First-principles data

rhombohedral Ga2PSb (space group R3m, rhombohedral), neutral antisite antimony on the phosphorus sublattice, 28-atom cell, from the pure elements
functional: DFT (LDA)
remark: doubtful: it includes the strain energy of another functional's geometry
formation energy: -0.07 eV

B2 RuAl (space group Pm-3m), neutral Al-on-Ru antisite, 32-atom cell, Al-rich
functional: DFT (r2SCAN)
formation energy: -1.40 eV

rhombohedral LuSe2Tl (space group R-3m, rhombohedral), neutral selenium-site vacancy, 28-atom cell, from the pure elements
functional: DFT-PBEsol
formation energy: 3.63 eV

orthorhombic Al8Cu2PtRu (space group C222, orthorhombic), neutral antisite platinum on the copper sublattice (next to 8 Al and 2 Ru), 36-atom cell, from the pure elements
functional: DFT-PBEsol
formation energy: -1.27 eV

tetragonal Au2O4Sr (space group I41/a, tetragonal), neutral strontium-site vacancy, 28-atom cell, from the pure elements
functional: DFT (r2SCAN)
remark: doubtful
formation energy: 10.05 eV

MgCu2-type Al2Ca, neutral aluminum-site vacancy, 24-atom cell, Ca-rich
functional: PET-OMat-S (machine-learned potential)
formation energy: 0.75 eV

Ti3Ta3Al2C4 (space group P3m1), neutral C vacancy (site 2 of 4), 48-atom cell, from the pure elements
functional: MACE-MPA-0 (machine-learned potential)
formation energy: 2.29 eV

ZnSiN2 (space group R3m), neutral H interstitial, 28-atom cell, from the pure elements
functional: PBE+D3(BJ)
formation energy: 1.43 eV